HSE06 hybrid DFT run on rhombohedral BaReF₆ (barium rhenium fluoride) in #166, (112̄0) facet, slab thickness = 11.2 Å finished: CBM depth below vacuum = 3.33 eV
DFT (PBEsol) run on monoclinic Pt₅Cu₇ intermetallic in #12 (remark: without LO-TO splitting) finished: highest-frequency Γ mode without LO–TO splitting = 234 1/cm
AM05 run on trigonal HfZr₃Sb₂P₂ in #156 finished: density of states within about 0.2 eV of the Fermi energy = 0.230 states/eV per atom
HSE06 hybrid DFT run on tetragonal SrIr₂SnSb (strontium iridium tin antimonide) in #129, (100) facet, slab thickness = 4.4 Å (remark: doubtful: it includes the strain energy of another functional's geometry) finished: surface energy = 0.90 J m-2
r2SCAN meta-GGA run on SnGe in Pmma finished: density of states within about 0.2 eV of the Fermi energy = 0.063 states/eV per atom
MS0 run on orthorhombic Ni₂AgSn intermetallic in #40 finished: density of states within about 0.2 eV of the Fermi energy = 0.637 states/eV per atom
DFT (PBEsol) run on Hf2Pd2Au, (001) film, about 10 Å thick (on the ordered crystal's own axes), with Cu for the outermost Au finished: mean NN distance = 2.666 Å, thickness t measured between outermost atomic centres = 7.191 Å, nearest-neighbour separation between a substitutional atom and the host film = 2.716 Å
TASK run on monoclinic Y₄SiGeTe₂ in #10 finished: density of states within about 0.4 eV of the Fermi energy = 0.076 states/eV per atom
PET-OMat-S (machine-learned potential) run on CoNi2 in I41/amd (remark: without LO-TO splitting) finished: highest-frequency Γ mode without LO–TO splitting = 275 1/cm
MACE-MPA-0+D3(BJ) (machine-learned potential) run on monoclinic Hf₃N₄ (hafnium(IV) nitride) in #12, Zr_Hf center (site 2 of 2), 1-in-12 replacement finished: substitutional energy = 0.52 eV
SOGGA run on orthorhombic CuGa₂AsSe₂ (010) surface in #36, slab thickness = 3.4 Å finished: CBM depth below vacuum = 3.64 eV
HSE06 hybrid DFT run on monoclinic Cs₂NH₅ (010) surface in #8, slab thickness = 10.9 Å finished: theoretical Eg^dir = 3.147 eV
r2SCAN meta-GGA run on tetragonal SrRuIrSi₂ (strontium ruthenium iridium silicide) in #119, (100) facet, slab thickness = 12.5 Å finished: workfunction = 3.96 eV
r2SCAN meta-GGA run on orthorhombic BaAg₂HfSe₄ (barium silver hafnium selenide) in #23, (010) facet, slab thickness = 11.4 Å finished: surface energy = 0.21 J m-2
WC run on orthorhombic Ag₂SiTe₃ (010) surface in #36, slab thickness = 11.4 Å finished: theoretical E_gap = 0.79 eV
r2SCAN meta-GGA run on triclinic CsSnGaF₆ (cesium tin gallium fluoride) in #1, V_F× center (site 4 of 6), 27 atoms/cell finished: total spin moment ms of the cell = 1 μ_B, highest spin magnetic moment among all atomic sites = 0.240 μ_B
r2SCAN meta-GGA run on rhombohedral Co₃Pt₃Ni intermetallic in #160, (112̄0) facet, slab thickness = 6.6 Å finished: density of states within about 0.2 eV of the Fermi energy = 0.835 states/eV per atom, near-EF spin polarization = -58.46 %, highest spin magnetic moment among all atomic sites = 2.248 μ_B
PET-OMat-S (machine-learned potential) run on monoclinic Cs₂Zn₂STe₂ in #12 (remark: without LO-TO splitting) finished: highest-frequency Γ mode without LO–TO splitting = 323 1/cm
DFT (PBEsol) run on tetragonal BaCaCuBiO₅ in #99, V_Ca× center, 36 atoms/cell (remark: doubtful) finished: total spin moment ms of the cell = 0.000 μ_B, highest spin magnetic moment among all atomic sites = 0.000 μ_B
r2SCAN meta-GGA run on tetragonal TiAgCuAl₉ intermetallic in #99, Ag_Al× center (next to 8 Al and 4 Ti), 24 atoms/cell finished: density of states within about 0.4 eV of the Fermi energy = 0.416 states/eV per atom
DFT (PBEsol) run on tetragonal Sr₂CoMoO₆ (strontium cobalt molybdenum oxide) in #87 finished: density of states within about 0.4 eV of the Fermi energy = 0.345 states/eV per atom, highest spin magnetic moment among all atomic sites = 2.590 μ_B
SCAN+rVV10 run on monoclinic Sn₄Hg₂Se₃Te₃ in #6 finished: threshold energy for strong absorption (10 per micrometer) = 1.090 eV, R(589 nm) = 50.05 %, RI at 589 nm = 3.682, k at 589 nm = 2.750, RI at 193 nm = 1.270, k at 193 nm = 1.764
DFT (PBEsol) run on rhombohedral IrPd₂AgO₆ (iridium palladium silver oxide) in #146 finished: bulk modulus = 164 GPa
DFT (PBEsol) run on rhombohedral Ti₄C₃O in #166 finished: formation energy per atom = -1.41 eV/atom
SevenNet-0 (machine-learned potential) run on hexagonal Hf₂CBi in #194 finished: atomic volume = 18.3 Å3/atom
DFT (PBEsol) run on orthorhombic Ta₂NbMo₉ intermetallic in #71 finished: formation energy per atom = -0.11 eV/atom
HSE06 hybrid DFT run on monoclinic Zn₆S₅Se in #5, Seᵢ× center, 36 atoms/cell finished: maximum atomic displacement in the host lattice = 1.117 Å
SevenNet-0 (machine-learned potential) run on monoclinic Be₂Si₂AsP₃ in #6 finished: bulk modulus = 74 GPa
HSE06 hybrid DFT run on rhombohedral PtPdNi₂ intermetallic in #160, (112̄0) facet, slab thickness = 8.0 Å finished: density of states within about 0.2 eV of the Fermi energy = 0.260 states/eV per atom, near-EF spin polarization = -28.29 %, highest spin magnetic moment among all atomic sites = 1.454 μ_B
PET-OMAD-S (machine-learned potential) run on hexagonal LaAg₃In₂ intermetallic in #194 finished: atomic volume = 22.0 Å3/atom
HSE06 hybrid DFT run on orthorhombic Rb₂CdGe (rubidium cadmium germanide) in #63, Sb_Ge center, 1-in-8 replacement (remark: doubtful) finished: substitutional energy = -0.88 eV
HSE06 hybrid DFT run on tetragonal Au₆Ag intermetallic in #123, Zn_Ag center, 1-in-4 replacement finished: density of states within about 0.4 eV of the Fermi energy = 0.216 states/eV per atom